First-principles data

At the a mean-field microkinetic model on rev-vdW-DF2 (worse than guessing on published processes) level, the thermal ALD process for WSi2 with W(CH3)6 as the first precursor and SiH2Cl2 as the second reactant on Si-terminated tetragonal WSi2(112) (doses: 10 Pa for 2 s then 100 Pa for 10 s, with 5 s purges) (remark: this model missed its lab check; growth from the precursor alone may be false; the model has no sink for the precursor's carbon, so any that stays limits growth; some by-products' volatility is assumed; saturation is unsure, as dense layers rebuild the surface; no growth of WSi2, with solid C favoured; that may be false, as this functional puts deposition too far uphill) shows a net growth per cycle (GPC) of Si at 100 °C of 0.00 atoms/nm² and a net growth per cycle (GPC) of W at 100 °C of 0.00 atoms/nm².

At the a mean-field microkinetic model on r2SCAN+rVV10//rev-vdW-DF2 (worse than guessing on published processes) level, thermal ABC-type ALD of TaSi2 (A = TaBr5, B = Si2Cl6, C = H2) on Si-terminated TaSi2(10-12) (doses: 10 Pa for 2 s then 100 Pa for 10 s then 100 Pa for 10 s, with 5 s purges) (remark: this model missed its lab check; some by-products' volatility is assumed; etching; that may be false, as this functional puts deposition too far uphill) shows a net growth per cycle (GPC) of Si at 400 °C of -2.0 atoms/nm² and a net growth per cycle (GPC) of Ta at 400 °C of -1.0 atoms/nm².

According to a mean-field microkinetic model on r2SCAN+rVV10//rev-vdW-DF2 (worse than guessing on published processes), an AB-type thermal ALD process (A = Ti(C6H6)2, B = Si2H6) for TiSi2 on Si-terminated TiSi2(111) in the C54 structure (doses: 10 Pa for 2 s then 100 Pa for 10 s, with 5 s purges) (remark: this model missed its lab check; the model has no sink for the precursor's carbon, so any that stays limits growth; saturation is unsure, as dense layers rebuild the surface; no growth of TiSi2, with solid SiC favoured; that may be false, as this functional puts deposition too far uphill; not yet steady) has a net growth per cycle (GPC) of Si at 200 °C of 0.023 atoms/nm² and a net growth per cycle (GPC) of Ti at 200 °C of 0.012 atoms/nm².